Simulation summary

compound; system; method; remark; result
solid Hg(SiMe3)2; molecular crystal, space group Ccce, 4 formula units per primitive cell; rev-vdW-DF2; "this method missed its lab check on differences between like compounds; this functional's sublimation energies depend on the pseudopotentials"; "static sublimation energy without vibrational contributions 93.4 kJ mol⁻¹; heat of sublimation at 298 K 89.0 kJ mol⁻¹; ΔE (crystal → unrelaxed gas-phase molecules) 94.6 kJ mol⁻¹; intramolecular energy change on going from the crystal conformation to the relaxed gas-phase conformation -1.2 kJ mol⁻¹"
solid Mn(C13H9)(CO)3 (C13H9 has SMILES c1ccc2c(c1)cc1cccc[c-]12); molecular crystal, P212121, Z = 8 (primitive cell); r2SCAN-D4//rev-vdW-DF2; the same calculation in rev-vdW-DF2 missed its lab check on differences between like compounds; "static sublimation energy without vibrational contributions 103.3 kJ mol⁻¹; enthalpy of sublimation at 298 K, estimated as the static sublimation energy minus 2RT 98.3 kJ mol⁻¹; D4 vdW part of the vibrationless sublimation energy 64.0 kJ mol⁻¹"
solid Ti(hmds)2(NMe2)Cl; hypothetical molecular crystal isostructural with its zirconium counterpart, space group P21/c, 8 formula units per primitive cell; rev-vdW-DF2; "this method missed its lab check on differences between like compounds; this functional's sublimation energies depend on the pseudopotentials"; "static sublimation energy without vibrational contributions 132.1 kJ mol⁻¹; enthalpy of sublimation at 298 K, estimated as the static sublimation energy minus 2RT 127.2 kJ mol⁻¹; ΔE (crystal → unrelaxed gas-phase molecules) 136.4 kJ mol⁻¹; intramolecular energy change on going from the crystal conformation to the relaxed gas-phase conformation -4.3 kJ mol⁻¹"
solid C7H20BNSi (SMILES [BH3-][N+]1([Si](C)(C)C)CCCC1); molecular solid, space group: P21/c, formula units per primitive cell: 4; PBE0-D4//rev-vdW-DF2; the same calculation in rev-vdW-DF2 missed its lab check on differences between like compounds; "static sublimation energy without vibrational contributions 88.0 kJ mol⁻¹; heat of sublimation at 298 K 83.1 kJ mol⁻¹; D4 vdW part of the vibrationless sublimation energy 79.3 kJ mol⁻¹"
solid Sn(C7H5O2)2(Me)2 (C7H5O2 has SMILES O=c1cccccc1[O-]); molecular solid, space group: P21/c, formula units per primitive cell: 4; PBE0-D4//rev-vdW-DF2; the same calculation in rev-vdW-DF2 missed its lab check on differences between like compounds; "static sublimation energy without vibrational contributions 134.6 kJ mol⁻¹; heat of sublimation at 298 K 128.9 kJ mol⁻¹; D4 vdW part of the vibrationless sublimation energy 134.4 kJ mol⁻¹"
solid Pr(C5H4SiMe3)3 (C5H4SiMe3 has SMILES C[Si](C)(C)c1cc[cH-]c1); molecular crystal, space group Pbca, Z = 8; PBE0-D4//rev-vdW-DF2; the same calculation in rev-vdW-DF2 missed its lab check on differences between like compounds; "static sublimation energy without vibrational contributions 132.2 kJ mol⁻¹; enthalpy of sublimation at 298 K, estimated as the static sublimation energy minus 2RT 127.3 kJ mol⁻¹; D4 vdW part of the vibrationless sublimation energy 150.2 kJ mol⁻¹"
solid In(C4H10NO)(tBu)2 (C4H10NO has SMILES CNCCC[O-]); molecular crystal, space group Pbcn, 8 formula units per primitive cell, hypothetical packing copied from the Ga analogue; r2SCAN+rVV10//rev-vdW-DF2; the same calculation in rev-vdW-DF2 missed its lab check on differences between like compounds; "static sublimation energy without vibrational contributions 127.8 kJ mol⁻¹; enthalpy of sublimation at 298 K, estimated as the static sublimation energy minus 2RT 122.8 kJ mol⁻¹"
solid Gd(C5Me5)2(C6H8N) (C6H8N has SMILES Cc1ccc(C)[n-]1); hypothetical molecular crystal isostructural with its yttrium counterpart, space group P21/c, 4 formula units per primitive cell; rev-vdW-DF2; "this method missed its lab check on differences between like compounds; this functional's sublimation energies depend on the pseudopotentials"; "static sublimation energy without vibrational contributions 151.4 kJ mol⁻¹; enthalpy of sublimation at 298 K, estimated as the static sublimation energy minus 2RT 146.5 kJ mol⁻¹; ΔE (crystal → unrelaxed gas-phase molecules) 158.2 kJ mol⁻¹; intramolecular energy change on going from the crystal conformation to the relaxed gas-phase conformation -6.8 kJ mol⁻¹"
solid Fe(C19H33)(C5H5) (C19H33 has SMILES CCCCCCCCCCCCCCc1ccc[cH-]1); molecular solid, space group: C2/c, formula units per primitive cell: 4; PBE0-D4//rev-vdW-DF2; the same calculation in rev-vdW-DF2 missed its lab check on differences between like compounds; "static sublimation energy without vibrational contributions 156.2 kJ mol⁻¹; enthalpy of sublimation at 298 K, estimated as the static sublimation energy minus 2RT 151.2 kJ mol⁻¹; D4 vdW part of the vibrationless sublimation energy 178.8 kJ mol⁻¹"
solid Li2Pb2(OtBu)6; molecular solid, space group: P21/c, formula units per primitive cell: 2; rev-vdW-DF2; "this method missed its lab check on differences between like compounds; this functional's sublimation energies depend on the pseudopotentials"; "static sublimation energy without vibrational contributions 143.4 kJ mol⁻¹; enthalpy of sublimation at 298 K, estimated as the static sublimation energy minus 2RT 138.4 kJ mol⁻¹; ΔE (crystal → unrelaxed gas-phase molecules) 145.5 kJ mol⁻¹; intramolecular energy change on going from the crystal conformation to the relaxed gas-phase conformation -2.1 kJ mol⁻¹"
the sublimation In2(NHtBu)2(NMe2)4(s) → In2(NHtBu)2(NMe2)4(g); molecular crystal, space group P21/c, 2 formula units per primitive cell, hypothetical packing copied from the Al analogue; rev-vdW-DF2; "this method missed its lab check on differences between like compounds; the real compound may be bridged, and far less volatile; this functional's sublimation energies depend on the pseudopotentials"; "static sublimation energy without vibrational contributions 141.3 kJ mol⁻¹; enthalpy of sublimation at 298 K, estimated as the static sublimation energy minus 2RT 136.3 kJ mol⁻¹; ΔE (crystal → unrelaxed gas-phase molecules) 143.3 kJ mol⁻¹; intramolecular energy change on going from the crystal conformation to the relaxed gas-phase conformation -2.1 kJ mol⁻¹"
solid La(ptac)3(bipy); molecular crystal, space group P-1, 2 formula units per primitive cell, hypothetical packing copied from the Ce analogue; PBE0-D4//rev-vdW-DF2; the same calculation in rev-vdW-DF2 missed its lab check on differences between like compounds; "static sublimation energy without vibrational contributions 189.0 kJ mol⁻¹; enthalpy of sublimation at 298 K, estimated as the static sublimation energy minus 2RT 184.0 kJ mol⁻¹; D4 vdW part of the vibrationless sublimation energy 187.8 kJ mol⁻¹"
solid Ru(C20H28) (C20H28 has SMILES CC(C)(C)C([c-]1cccc1)C([c-]1cccc1)C(C)(C)C); molecular crystal, space group Pbca, Z = 8; r2SCAN-D4//rev-vdW-DF2; the same calculation in rev-vdW-DF2 missed its lab check on differences between like compounds; "static sublimation energy without vibrational contributions 113.0 kJ mol⁻¹; enthalpy of sublimation at 298 K, estimated as the static sublimation energy minus 2RT 108.1 kJ mol⁻¹; D4 vdW part of the vibrationless sublimation energy 75.9 kJ mol⁻¹"
solid Gd(C13H28N3)(C5H5)2 (C13H28N3 has SMILES CC(C)N=C([N-]C(C)C)N(C(C)C)C(C)C); hypothetical molecular crystal isostructural with its yttrium counterpart, space group P21/c, 4 formula units per primitive cell; rev-vdW-DF2; "this method missed its lab check on differences between like compounds; this functional's sublimation energies depend on the pseudopotentials"; "static sublimation energy without vibrational contributions 143.4 kJ mol⁻¹; enthalpy of sublimation at 298 K, estimated as the static sublimation energy minus 2RT 138.4 kJ mol⁻¹; ΔE (crystal → unrelaxed gas-phase molecules) 148.8 kJ mol⁻¹; intramolecular energy change on going from the crystal conformation to the relaxed gas-phase conformation -5.4 kJ mol⁻¹"
solid W(C8H10O2)(CO)3 (C8H10O2 has SMILES COc1cccc(OC)c1); Pnma molecular solid, Z = 8, packing assumed isostructural with the Cr analogue (hypothetical); PBE0-D4//rev-vdW-DF2; the same calculation in rev-vdW-DF2 missed its lab check on differences between like compounds; "static sublimation energy without vibrational contributions 123.9 kJ mol⁻¹; enthalpy of sublimation at 298 K, estimated as the static sublimation energy minus 2RT 118.9 kJ mol⁻¹; D4 vdW part of the vibrationless sublimation energy 104.4 kJ mol⁻¹"
Fe3(CO)9S2 in the solid state; molecular solid, space group: P-1, formula units per primitive cell: 2; r2SCAN-D4//rev-vdW-DF2; the same calculation in rev-vdW-DF2 missed its lab check on differences between like compounds; "static sublimation energy without vibrational contributions 109.2 kJ mol⁻¹; heat of sublimation at 298 K 104.5 kJ mol⁻¹; D4 vdW part of the vibrationless sublimation energy 72.7 kJ mol⁻¹"
sublimation of solid HgI2 to gaseous HgI2; layered crystal, P42/nmc, 8 formula units in the primitive cell; r2SCAN-D4//rev-vdW-DF2; the same calculation in rev-vdW-DF2 missed its lab check on differences between like compounds; "static sublimation energy without vibrational contributions 78.3 kJ mol⁻¹; heat of sublimation at 298 K 74.7 kJ mol⁻¹; D4 vdW part of the vibrationless sublimation energy 30.5 kJ mol⁻¹"
solid Fe2(C2H4OSe2)(CO)6 (C2H4OSe2 has SMILES [Se-]COC[Se-]); molecular crystal, space group P21, 2 formula units per primitive cell, an ordered model of a disordered crystal; PBE0-D4//rev-vdW-DF2; the same calculation in rev-vdW-DF2 missed its lab check on differences between like compounds; "static sublimation energy without vibrational contributions 104.7 kJ mol⁻¹; heat of sublimation at 298 K 99.7 kJ mol⁻¹; D4 vdW part of the vibrationless sublimation energy 110.2 kJ mol⁻¹"
solid Fe(C15H19O)(C5H5) (C15H19O has SMILES c1c[cH-]c(OC2C3CC4CC(C3)CC2C4)c1); molecular crystal, space group P21/c, 4 formula units per primitive cell; rev-vdW-DF2; "this method missed its lab check on differences between like compounds; this functional's sublimation energies depend on the pseudopotentials"; "static sublimation energy without vibrational contributions 132.9 kJ mol⁻¹; enthalpy of sublimation at 298 K, estimated as the static sublimation energy minus 2RT 128.0 kJ mol⁻¹; ΔE (crystal → unrelaxed gas-phase molecules) 136.2 kJ mol⁻¹; intramolecular energy change on going from the crystal conformation to the relaxed gas-phase conformation -3.3 kJ mol⁻¹"
sublimation Ho(O2CtBu)3(s) → Ho(O2CtBu)3(g); chain structure, space group P63/m, an ordered model of a disordered crystal; r2SCAN-D4//rev-vdW-DF2; "the same calculation in rev-vdW-DF2 missed its lab check on differences between like compounds; the volume may be wrong, to judge by measurements"; "static sublimation energy without vibrational contributions 253.3 kJ mol⁻¹; heat of sublimation at 298 K 247.0 kJ mol⁻¹; D4 vdW part of the vibrationless sublimation energy 82.7 kJ mol⁻¹"
solid Na(C10H20O5)(hfac) (C10H20O5 has SMILES C1COCCOCCOCCOCCO1); disordered molecular crystal modeled as ordered, space group P-1, 2 formula units in the primitive cell; PBE0-D4//rev-vdW-DF2; the same calculation in rev-vdW-DF2 missed its lab check on differences between like compounds; "static sublimation energy without vibrational contributions 123.7 kJ mol⁻¹; heat of sublimation at 298 K 117.3 kJ mol⁻¹; D4 vdW part of the vibrationless sublimation energy 122.3 kJ mol⁻¹"
sublimation 1/2 In2(C4H11OSi)2(CH2SiMe3)4(s) → InC12H33OSi3(g) (C4H11OSi has SMILES C[Si](C)(C)C[O-], CH2SiMe3 has SMILES C[Si](C)(C)[CH2-]); hypothetical molecular crystal isostructural with its gallium counterpart, space group P-1, 2 formula units per primitive cell; r2SCAN+rVV10//rev-vdW-DF2; the same calculation in rev-vdW-DF2 missed its lab check on differences between like compounds; "static sublimation energy without vibrational contributions 194.4 kJ mol⁻¹; heat of sublimation at 298 K 189.5 kJ mol⁻¹"
the sublimation Nb2(OiPr)8(OMe)2(s) → Nb2(OiPr)8(OMe)2(g); molecular crystal, space group P-1, 1 formula unit per primitive cell, hypothetical packing copied from the Ta analogue; rev-vdW-DF2; "this method missed its lab check on differences between like compounds; this functional's sublimation energies depend on the pseudopotentials"; "static sublimation energy without vibrational contributions 152.2 kJ mol⁻¹; heat of sublimation at 298 K 149.9 kJ mol⁻¹; ΔE (crystal → unrelaxed gas-phase molecules) 159.8 kJ mol⁻¹; intramolecular energy change on going from the crystal conformation to the relaxed gas-phase conformation -7.6 kJ mol⁻¹"
solid Hg(C9H18NS2)2 (C9H18NS2 has SMILES CC(C)CN(CC(C)C)C(=S)[S-]); molecular solid, space group: C2/c, formula units per primitive cell: 4; rev-vdW-DF2; "this method missed its lab check on differences between like compounds; this functional's sublimation energies depend on the pseudopotentials"; "static sublimation energy without vibrational contributions 178.9 kJ mol⁻¹; enthalpy of sublimation at 298 K, estimated as the static sublimation energy minus 2RT 174.0 kJ mol⁻¹; ΔE (crystal → unrelaxed gas-phase molecules) 188.4 kJ mol⁻¹; intramolecular energy change on going from the crystal conformation to the relaxed gas-phase conformation -9.4 kJ mol⁻¹"